First-principles data

ωB97M-V//ωB97X-D3(BJ) predicts that gaseous LaEt3 (name: triethyllanthanum) has a weight of C-centered 2p orbitals in the vertical-ionization hole orbital of 66 %, a weight of La-centered 5d orbitals in the vertical-ionization hole orbital of 17 %, a weight of H-centered 1s orbitals in the vertical-ionization hole orbital of 8 % and an RMS radius of the orbital vacated by vertical ionization of 1.7 Å.

LAK on r²SCAN geometries predicts that an O atom (bonded to 3 Ga at 1.81 to 1.93 Å) in non-crystalline Ga2O3 (non-defective cell, melt-quench realization 8) (remark: such values missed their lab check; a learned potential made the glass) has a ¹⁷O quadrupolar coupling constant C_Q of 4.70 MHz.

rev-vdW-DF2//r²SCAN+rVV10 predicts that the reaction Cd(Me2amd)2* → Cd vacancy + Cd(Me2amd)2(g) (Me2amd = N,N'-dimethylacetamidinate) at a top Cd atom (originally bonded to 7 F) on CdF2(111) surface (surface unit cell of 1.50 nm²) (remark: not checked against measurements; a state may be metastable) has an E_des of the etch product of 3.43 eV.

PBE0-D3(BJ)//ωB97X-D3(BJ) predicts that the GeCl2(CH3)2···Al(CH3)2Cl product complex formed by gas-phase ligand exchange between GeCl3CH3 and Al(CH3)3 (in the singlet electronic state) (remark: not checked against measurements) has a relative enthalpy ΔH at 298 K (isolated reactants taken as zero) of -155.7 kJ mol⁻¹.

HSE gives B at an interstitial site (B_i) in baddeleyite-type hafnia (remark: a lower state may be missing; a further charge may be stable; this method missed its lab check) a q_min (lowest stable charge state) of -3 e.

r²SCAN+rVV10 predicts that one Se atom on free-standing graphene with a four-atom hole (one C and its three neighbours) (where it lands) (remark: bonds of the sheet break open) has a d⊥ from the sheet midplane of 1.01 Å, a partial charge on Se (Bader) of 0.51 e, an atomic magnetic moment of Se, integrated over the PAW sphere of 0.00 μB, a distance d(Se–C) from the guest Se to the sheet's closest C of 1.84 Å, a maximum atomic displacement Δr_max within the membrane of 0.62 Å and a net spin magnetisation of 0.00 μB.

B3LYP-D4/C-PCM predicts that the intermediate in the aqueous cleavage of the In-N bond of InF2(H2O)-NHIn(OH)2(H2O) (a cluster model of InN) by HF (3 further explicit waters, etchant at 1 mol/L, a path on which the metal first binds the new group; at this point: with the bond whole and a new group other than water on the metal) has an In-N bond distance (bond to the leaving group) of 2.194 Å.

r²SCAN predicts that polar orthorhombic (Pca21) HfO2 with Y on 3.12% of the cation sites and V on 3.12% of the cation sites (stress-free, one quasi-random Hf30YVO64 cell) (remark: not checked against measurements) has a Hill-averaged bulk modulus of 192 GPa and a G_VRH of 105 GPa.

RPBE on rescaled r²SCAN geometries predicts that a single N atom inserted into amorphous Ru72B28 (single cell, transition state limiting the easiest percolating path, nearest neighbors B 1.57 Å and Ru 2.01, 2.01, 2.02, 2.04, 2.49 Å, ZPE not included) (remark: not checked against measurements; a most stable site has a host atom moved to another place, and a lower one may have been missed; an unconverged hop may be higher; for H in metallic glasses such barriers are mostly above the measured ones; a learned potential made the glass) has a diffusion barrier of 1.43 eV.

HSE gives a substitutional Li impurity at the Mo site (LiMo) in 2H-molybdenum diselenide (chemical potentials referenced to the elemental phases) (remark: a hybrid suits this metal reservoir poorly; not checked against measurements) a ΔHf (EF = E_VBM + Eg/2) of 3.63 eV, a q minimizing the formation energy E_f(q) at EF = Eg/2 above the VBM of -1 e, a defect formation energy at the valence band maximum (q = 0) of 4.10 eV, a defect formation energy at the valence band maximum (q = -1) of 4.34 eV and a defect formation energy at the valence band maximum (q = -2) of 5.21 eV.

r²SCAN gives an O atom (bonded to 3 Ga; 3.14 Å from the defect) at an O vacancy (charge +2; the missing O was bonded to 3 Ga; nearest metals Ga at 1.8 Å, Ga at 1.9 Å, Ga at 2.6 Å, Ga at 3.2 Å and Ga at 3.3 Å) in amorphous Ga-Zn oxide (Ga:Zn = 5:1) (remark: such values missed their lab check; a learned potential made the glass; includes a lasting rearrangement of the glass) a ¹⁷O quadrupolar coupling constant C_Q of 5.89 MHz and an asymmetry ηQ of the quadrupole coupling tensor of 0.30.

rev-vdW-DF2 predicts that the band of the Si-O stretch of OH bonded to Si (mixed with the antisymmetric Si-O stretch of O bonded to two Si; the lower in wavenumber of 2 such; one mode per cell) at the reacting site after the step O-H* + O-Si(nPr)Cl2* → (O)2Si(nPr)Cl* + HCl (earlier: Si(nPr)Cl3 binds at O-H and loses Cl as HCl) on SiO2 (amorphous, surface OH: 4.1 nm⁻²) (1.5 nm² supercell) (remark: one small patch, and a learned potential made the glass; the product may have lower forms) has an average length of the bonds undergoing the stretching vibration of 1.625 Å.

rev-vdW-DF2 predicts that the band of the antisymmetric deformation of CH3 bonded to Al (mixed with the antisymmetric deformation of CH3 bonded to Al and Rh; 2 modes per cell) at the reacting site before the step Cl* + AlMe2* → AlMe2Cl (earlier: AlMe2Cl monomer dissociates at its bond to Cl) on adsorbate-free Rh(111) (1.0 nm² supercell) (remark: such values missed their lab check in r2SCAN+rVV10) has a harmonic band position averaged over modes with intensities as weights of 1386 cm⁻¹.

HSE predicts that a complex of a substitutional P impurity at the Si site and a vacant N site (PSi–VN) in β-silicon nitride (3-fold Si-coordinated N site, mean distance 1.74 Å, total magnetic moment 0 μB for q = +2 and 1 μB for q = +1) (remark: one charge is never the lowest (negative U)) has a (+1/+2) CTL above the VBM of 2.00 eV and a (+1/+2) CTL below the CBM of 3.76 eV.

r²SCAN+rVV10 predicts that C (one atom) on suspended Stone-Wales-defective graphene (at the penetration transition state) (remark: bonds of the sheet break open; changing places with one of the sheet's atoms may be far easier) has a net spin magnetisation of 0.00 μB.

harmonic transition-state theory on optB88-vdW//rev-vdW-DF2 gives the reaction ZrCp2Cl2* + AlH2* → ZrCp2Cl* + AlH2Cl* on Al-terminated D023-ZrAl3(110) (remark: the same calculation in rev-vdW-DF2 missed its lab check on barriers; the path may rise further; only an estimate, as no saddle converged) a log10 of the forward rate constant in s⁻¹ at 200 °C, per site at unit coverages of 10.3, a log10 of the forward rate constant in s⁻¹ at 300 °C, per site at unit coverages of 10.7, a log10 of the forward rate constant in s⁻¹ at 400 °C, per site at unit coverages of 10.9 and a log10 of the site-normalized backward rate constant in s⁻¹ at unit coverages, 300 °C of 5.3.

r²SCAN with HSE06 band edges predicts that a substitutional Ni impurity at the Zn site (NiZn) in sphalerite (zinc sulphide) (remark: less sure for a partly filled d or f shell; the host's gap may be too narrow; this method missed its lab check) has a (0/+1) CTL above the VBM of 0.48 eV, a (0/+1) CTL below the CBM of 2.90 eV, a (−1/0) CTL above the VBM of 2.27 eV and a (−1/0) CTL below the CBM of 1.10 eV. When ZnS (phase not stated) is measured, the defect level above the valence band is 0.75 eV (for Ni, donor (0/+), substitutional on cation site) and the defect level above the valence band is 2.48 eV (for Ni, single acceptor (0/-)).

r²SCAN gives the recoil ejection of MoN from the surface of initially clean Mo(100) with 1.3 N atoms added per nm² (kick along the outward normal to the group MoN as a whole with ligands that it shared with its neighbours, which has 9 Mo-Mo and 4 N-Mo bonds to the surface and whose Mo lies 0.60 Å below the highest atom, 0.79 nm² cell at 0 K) an average Mo-Mo bond length to the surface before the kick of 2.88 Å, a mean d_N-Mo to the surface prior to the kick of 2.15 Å, a d(Mo-N) within the group, prior to the kick of 2.15 Å, a total Bader charge of the group before recoil of -1.08 e, an atoms-in-molecules (AIM) charge on the kicked Mo before the impulse of 0.21 e and a mean Bader charge on the bonded Mo neighbors before the kick of 0.08 e.

DD-RSH-CAM + a hydrogenic model with r²SCAN's band mass predicts that a substitutional Mg impurity at the Ga site (MgGa) in cubic Ga7AlAs8 (F-43m, no. 216) (ordered alloy, 24g, As×4 at 2.46 Å on average) (remark: spin-orbit coupling matters here, and is left out; this method missed its lab check) has a (−1/0) CTL above the VBM of 0.04 eV and a (−1/0) CTL below the CBM of 1.67 eV.

optB88-vdW//rev-vdW-DF2 predicts that H loss from SiH3Cl* to give SiH2Cl* and H* on the Si-terminated (112) facet of tetragonal-phase WSi2 already carrying 8.0 Cl adatoms per nm² (1.24 nm² surface supercell) (remark: not checked against measurements; the surface itself rearranges; the layer rearranges into a lower form than its reference; the layer rearranges into a higher form than its reference, and a lower one may exist; the layer has a lower arrangement that the search missed; may include a further rebuilding of the surface) has a surface reaction energy ΔE, each adsorbate in its own cell of 0.20 eV.

PBEsol on r²SCAN+rVV10 geometries predicts that a (111) superlattice composed of the perovskites CaTiO3 and CaHfO3 (repeat unit of 3 + 1 cation layers, cell fully relaxed in P21/c, pseudocubic a, b, c from shortest to longest) (remark: not checked against measurements) has a ⟨Z*aa⟩ of Hf of 6.37 e, an average Born dynamical charge of Hf along b of 6.38 e, an average Born effective charge of Hf along the c axis of 6.38 e, a ⟨Z*aa⟩ of O of -3.00 e, an average Born dynamical charge of O along b of -3.00 e and an average Born effective charge of O along the c axis of -3.00 e.

HSE06 + one-dimensional multiphonon theory predicts that Bi on Ge's site next to S on Ge's site in diamond-cubic Ge (Fd-3m) (net spin 0 μB at charge +1 and 1 μB at charge 0) (remark: it has rearranged away from the named sites; one charge is never the lowest (negative U); the carrier changes its orbital on the way; from an extrapolated curve; such values missed their lab check badly, and real capture can be far faster) has a direct multiphonon hole capture cross-section at 300 K, charge state 0 of 1.3e-15 cm², a direct multiphonon hole capture cross-section at 150 K, charge state 0 of 1.3e-16 cm², a direct multiphonon hole capture cross-section at 450 K, charge state 0 of 2.8e-15 cm², a hole trapping coefficient at 300 K via direct multiphonon emission, trap charge state 0 prior to capture of 2.5e-08 cm³/s and an activation energy of the hole capture cross section near 300 K for charge state 0 of 0.06 eV.

rev-vdW-DF2 predicts that the band of the symmetric Al-C stretch of CH3 bonded to Al (one mode per cell) at the reacting site after the step Si-H* + AlMe3 → Si-AlMe2* + CH4 on H-terminated Si(100)-(2×1) (one H per dimer atom) (1.2 nm² supercell) (remark: the product may have lower forms) has a wave number (harmonic) of 563 cm⁻¹.

r²SCAN ΔSCF on HSE06+D3(BJ) geometries gives a Mo atom (bonded to 5 S at 2.36 to 2.38 Å; 2.4 Å from the defect's centre; 3.0 Å into the monolayer MoS2 from the other interface) at an S vacancy (charge 0; 1.6 Å into the monolayer MoS2 from the interface) in a stack of single-layer MoS2 with an amorphous Al2O3 overlayer (remark: atoms' shifts narrowly missed their lab check; one small model of the interface) a change in the same atom's Mo 3d binding energy on introducing the defect of -0.11 eV.